{"compound": "RuSbAs", "space_group": "Pmn2_1", "system": "Pb replacing As (PbAs), 1 in every 8, with -1% equibiaxial strain parallel to (010) in the ordered crystal's frame", "method": "revPBE", "calculated HOMO-LUMO energy gap ΔE_HL [eV]": 0.000}
{"compound": "SiGe11", "space_group": "P3m1", "system": "Tl replacing Si (TlSi), 1 of 4 replaced", "method": "DFT-HSE06", "calculated HOMO-LUMO energy gap ΔE_HL [eV]": 0.000}
{"compound": "Cd5Se4Te", "space_group": "Cm", "system": "neutral Se vacancy (site 4 of 4), 30-atom cell", "method": "PW91", "calculated HOMO-LUMO energy gap ΔE_HL [eV]": 0.129}
{"compound": "β-InSe", "space_group": "P6_3/mmc", "system": "Zn replacing In (ZnIn), 1 of 16 replaced", "method": "DFT (LDA)", "calculated HOMO-LUMO energy gap ΔE_HL [eV]": 0.000}
{"compound": "ordered Mg0.5Cd0.5Te", "space_group": "P3m1", "system": "Bi replacing Te (BiTe) (next to 3 Cd and 1 Mg), 1 of 18 replaced", "method": "HSEsol", "remark": "doubtful: the step to a band edge, which was taken from another method's bands, may not hold here", "calculated HOMO-LUMO energy gap ΔE_HL [eV]": 0.292}
{"compound": "TiSnS2Se2", "space_group": "P3m1", "system": "neutral Sn self-interstitial (Sn_i), 24-atom host supercell", "method": "DFT-r2SCAN", "calculated HOMO-LUMO energy gap ΔE_HL [eV]": 0.000}
{"compound": "BN", "system": "Si replacing B (SiB) in a sheet, 1 of 16 replaced", "method": "DFT-HSE06", "calculated HOMO-LUMO energy gap ΔE_HL [eV]": 2.859, "net magnetic moment of the simulation cell (spin only) [μB]": 1, "highest spin magnetic moment among all atomic sites [μB]": 0.256}
{"compound": "Sn3Si5", "space_group": "Amm2", "system": "Ga substituting for Sn (site 2 of 3), 1 in 12", "method": "DFT-PBEsol", "calculated HOMO-LUMO energy gap ΔE_HL [eV]": 0.000}
{"compound": "InGaSb2", "space_group": "P3m1", "system": "Sn substituting for Sb (next to 1 Ga and 3 In), 25% Sn", "method": "WC", "calculated HOMO-LUMO energy gap ΔE_HL [eV]": 0.000}
{"compound": "TaAs2", "space_group": "C2/m", "system": "Ge replacing As (GeAs) (6-fold site), 8.33% Ge substitution", "method": "DFT-PBE", "calculated HOMO-LUMO energy gap ΔE_HL [eV]": 0.000}
{"compound": "BiSb3Se3Te3", "space_group": "Cm", "system": "neutral Bi-on-Sb antisite (site 2 of 3), 30-atom cell", "method": "DFT (LDA)", "calculated HOMO-LUMO energy gap ΔE_HL [eV]": 0.036}
{"compound": "Ta2Nb4AsP5", "space_group": "Imm2", "method": "DFT-r2SCAN", "calculated HOMO-LUMO energy gap ΔE_HL [eV]": 0.000}
{"compound": "antiperovskite Sr3SnO", "system": "P replacing Sn (PSn), 1 of 7 replaced", "method": "DFT-r2SCAN", "calculated HOMO-LUMO energy gap ΔE_HL [eV]": 0.000}
{"compound": "Al3PAsSb", "space_group": "P3m1", "system": "neutral Al antisite on the Sb site (AlSb), 24-atom host supercell", "method": "TPSS", "calculated HOMO-LUMO energy gap ΔE_HL [eV]": 0.000}
{"compound": "CaCdBi4O12", "space_group": "Pm", "system": "neutral Bi monovacancy (VBi) (site 1 of 2), 36-atom host supercell", "method": "DFT-PBEsol", "calculated HOMO-LUMO energy gap ΔE_HL [eV]": 0.019}
{"compound": "ordered Hf0.25Ti0.75O2", "space_group": "Cm", "system": "N replacing O (NO) (site 2 of 8), 6.25% N substitution", "method": "HSE06+D3(BJ)", "calculated HOMO-LUMO energy gap ΔE_HL [eV]": 2.224, "net magnetic moment of the simulation cell (spin only) [μB]": 1, "highest spin magnetic moment among all atomic sites [μB]": 0.570}
{"compound": "ordered Hf0.25Zr0.75SiS", "space_group": "I4mm", "system": "neutral Si monovacancy (VSi), 24-atom host supercell", "method": "DFT-PBE", "calculated HOMO-LUMO energy gap ΔE_HL [eV]": 0.000}
{"compound": "Ca2AsH", "space_group": "P4/mmm", "method": "DFT-PBEsol", "calculated HOMO-LUMO energy gap ΔE_HL [eV]": 0.000, "calculated largest spacing between adjacent energy levels near the Fermi level [eV]": 0.234}
{"compound": "Pb3Sn2SSe4", "space_group": "R3m", "system": "P replacing Se (PSe) (site 1 of 4), 8.33% P substitution", "method": "DFT-r2SCAN", "calculated HOMO-LUMO energy gap ΔE_HL [eV]": 0.000}
{"compound": "ordered In0.25Ga0.75Te", "space_group": "P3m1", "system": "Si replacing Ga (SiGa) (site 1 of 6), 16.7% Si substitution", "method": "DFT (LDA)", "calculated HOMO-LUMO energy gap ΔE_HL [eV]": 0.000}
{"compound": "ordered PbSe0.5Te0.5", "space_group": "R-3m", "system": "neutral Se monovacancy (VSe), 28-atom host supercell", "method": "HSEsol", "calculated HOMO-LUMO energy gap ΔE_HL [eV]": 0.605}
{"compound": "Ge3Si", "space_group": "P3m1", "system": "As substituting for Si (site 1 of 2), 1 in 8", "method": "DFT-PBEsol", "calculated HOMO-LUMO energy gap ΔE_HL [eV]": 0.000}
{"compound": "BiSb3Te6", "space_group": "Cm", "method": "MS2", "calculated HOMO-LUMO energy gap ΔE_HL [eV]": 0.025}
{"compound": "AlGa2As3", "space_group": "Imm2", "system": "Fe replacing Ga (FeGa), 1 of 10 replaced", "method": "DFT-PBE", "remark": "doubtful: the moment doesn't fit the electron count, so bands are partly filled on this k-mesh", "calculated HOMO-LUMO energy gap ΔE_HL [eV]": 0.000}
{"compound": "ordered In0.5Ga0.5P", "space_group": "Cm", "system": "neutral Ga monovacancy (VGa) (site 1 of 3), 36-atom host supercell", "method": "DFT-HSE06", "remark": "doubtful: the step to a band edge, which was taken from another method's bands, may not hold here", "calculated HOMO-LUMO energy gap ΔE_HL [eV]": 0.079}
{"compound": "CuPt-type In0.5Ga0.5As", "system": "P replacing As (PAs) (next to 1 Ga and 3 In), 1 of 14 replaced", "method": "RPBE", "calculated HOMO-LUMO energy gap ΔE_HL [eV]": 0.000}
{"compound": "Na6S2O8FCl", "space_group": "Fm-3m", "system": "Pb substituting for Na, 1 in 12", "method": "PBE+D3(BJ)", "calculated HOMO-LUMO energy gap ΔE_HL [eV]": 0.000}
{"compound": "ordered Ge0.5Si0.5O2", "space_group": "P2_1", "system": "F replacing O (FO) (site 1 of 4), 1 of 16 replaced", "method": "PBE0@PBE", "calculated HOMO-LUMO energy gap ΔE_HL [eV]": 2.766, "net magnetic moment of the simulation cell (spin only) [μB]": 1, "highest spin magnetic moment among all atomic sites [μB]": 0.219}
{"compound": "wurtzite InN", "space_group": "P63mc", "system": "C substituting for N, under -1.5% of biaxial strain in the (0001) plane, 25% C", "method": "DFT-r2SCAN", "calculated HOMO-LUMO energy gap ΔE_HL [eV]": 0.000}
{"compound": "ordered AlP0.25As0.5Sb0.25", "space_group": "P3m1", "system": "neutral As monovacancy (VAs) (site 1 of 2), 32-atom host supercell", "method": "DFT-r2SCAN", "calculated HOMO-LUMO energy gap ΔE_HL [eV]": 0.000}
{"compound": "2H-MoS2", "system": "neutral S monovacancy (VS), 24-atom host supercell", "method": "DFT (LDA)", "calculated HOMO-LUMO energy gap ΔE_HL [eV]": 0.163}
{"compound": "GeSi13", "space_group": "R3m", "system": "neutral Si vacancy (site 6 of 13), 42-atom cell", "method": "DFT-PBE", "remark": "doubtful", "calculated HOMO-LUMO energy gap ΔE_HL [eV]": 0.000}